Formula & Symmetry & System & Theory & Remark & Result \\
\hline
Br$_{2}$Cl$_{3}$F$_{3}$ & Cm & uniaxial [010] strain of -3.6%, laterally clamped & LDA & doubtful: it relaxed to a cell whose proportions differ from the given one's by over 8% & total energy per atom referenced to zero strain 2.497 meV per atom; uniaxial tensile stress (negative in compression) -1.217 GPa \\
Mo$_{2}$Se$_{7}$TeW$_{2}$ & Pm & ε$_{biax}$ = -1% in the (001) plane & PET-OMAD-S+D3(BJ) (machine-learned potential) & - & total energy per atom referenced to zero strain 2.883 meV per atom; ⟨σ$_{∥}$⟩ (tension positive) -2.410 GPa \\
AsBaGeNi$_{2}$ & C2/m & -1% uniaxial strain parallel to [010] & SevenNet-0 (machine-learned potential) & - & total energy per atom referenced to zero strain 0.414 meV per atom; uniaxial tensile stress (negative in compression) -0.631 GPa \\
AsGa$_{3}$P$_{2}$ & P3m1 & ε$_{biax}$ = -0.8% in the (0001) plane & GFN1-xTB (tight binding) & - & total energy per atom referenced to zero strain 1.331 meV per atom; ⟨σ$_{∥}$⟩ (tension positive) -1.182 GPa \\